{"compound": "zinc-blende GaP", "space_group": "#216", "system": "silicon–hydrogen defect pair (Si_Ga–H_i), charge +1, spin 1/2, about C3v symmetry, nucleus: Ga with 4 P at 2.35 to 2.36 Å, 5.68 Å from the atom with the most spin, mean of 3 alike", "method": "DFT-HSE06", "remark": "this charge is never the stable one; the isotropic part lacks core polarization", "principal ⁶⁹Ga hyperfine value (smallest in size) [MHz]": 28.6, "principal ⁶⁹Ga hyperfine value (middle in size) [MHz]": 28.7, "principal ⁶⁹Ga hyperfine value (largest in size) [MHz]": 35.3}
{"compound": "reaction Al(iPr-amd)(CH3)2* → Al(CH3)2* + iPr-amd* on Co(0001)", "system": "iPr-amd: N,N'-diisopropylacetamidinate", "method": "RPBE//rev-vdW-DF2", "remark": "the barrier may be far too high, as the path may not begin at the reactant's lowest pose; only an estimate, as no saddle converged", "energy of the transition state relative to the gas-phase reactant [eV]": 3.42}
{"compound": "bare Ge(100), with buckled dimers (p(2×2))", "system": "C atom (bonded to 3 H and Si; one of 3 alike) of intact adsorbed SiHMe3, coverage 0.78 per nm²", "method": "PBEsol ΔSCF on r2SCAN+rVV10 geometries", "remark": "not checked against measurements", "core-level C 1s binding-energy shift (relative to C bonded to 3 H and Si in gaseous SiHMe3) [eV]": -0.84}
{"compound": "the aqueous cleavage of the Zr-O bond of Zr(OH)3-OZr(OH)3 (a cluster model of ZrO2) by F⁻", "system": "1 further explicit water, etchant at 1 mol/L, a path on which the metal first binds the new group", "method": "ωB97M-V/C-PCM//B3LYP-D4", "remark": "this method missed its lab check; the change with temperature is unreliable; the metal has fewer neighbors than in many solids, so may react far more easily than its film; the metal may hold too few waters; with so few waters the barrier may be far off; ωB97M-V's barriers on metals are below measured ones; forms with a further bridge, which can be much lower, were left out", "log10 of the Eyring rate per bond in s⁻¹ (80 °C, 1 mol/L of etchant)": 1.5}